DFT results

1. CdZnO2 in P3m1, +1.5% biaxial strain in the (0001) plane: PBE lowest optical-branch frequency at the BZ center (negative for an imaginary mode) 71.19 cm^-1
2. t-HfO<sub>2</sub>: PET-OMAD-S (machine-learned potential) lowest optical-branch frequency at the BZ center (negative for an imaginary mode) 89.75 cm^-1
3. rock-salt LiCl in Fm-3m, +2% biaxial strain in the (001) plane, other dimensions held: r2SCAN (remark: doubtful) lowest optical-branch frequency at the BZ center (negative for an imaginary mode) -208.0 cm^-1
4. MgLu2O4 in I4/mmm, at 3 GPa: MACE-MPA-0+D3(BJ) (machine-learned potential) lowest optical-branch frequency at the BZ center (negative for an imaginary mode) -112.3 cm^-1
5. hexagonal MoP, -2% (10-10) biaxial strain: SevenNet-l3i5 (machine-learned potential) lowest optical-branch frequency at the BZ center (negative for an imaginary mode) 350.8 cm^-1
6. Au<sub>2</sub>In in I4/mmm, lattice parameters set to Au<sub>2</sub>Al values: PBEsol lowest optical-branch frequency at the BZ center (negative for an imaginary mode) 128.7 cm^-1
7. Al<sub>5</sub>PAs<sub>4</sub> in I-4: GFN1-xTB (tight binding) lowest optical-branch frequency at the BZ center (negative for an imaginary mode) 88.68 cm^-1
8. Hf2SiN4 in Cc: MACE-MPA-0 (machine-learned potential) lowest optical-branch frequency at the BZ center (negative for an imaginary mode) 71.33 cm^-1
9. In<sub>5</sub>P<sub>4</sub>As in Imm2: PET-OMat-S+D3(BJ) (machine-learned potential) lowest optical-branch frequency at the BZ center (negative for an imaginary mode) 47.39 cm^-1
10. HfTiO<sub>4</sub> in P4/mmm, lattice parameters set to HfZrO<sub>4</sub> values: LDA lowest optical-branch frequency at the BZ center (negative for an imaginary mode) -329.1 cm^-1
11. InN, -2.25% (10-10) biaxial strain: PET-MAD-S 1.6+D3(BJ) (machine-learned potential) lowest optical-branch frequency at the BZ center (negative for an imaginary mode) 85.89 cm^-1
12. marcasite FeTe<sub>2</sub> in Pnnm, uniaxial strain ∥ [010]: +1%: PET-OMat-S (machine-learned potential) lowest optical-branch frequency at the BZ center (negative for an imaginary mode) 108.9 cm^-1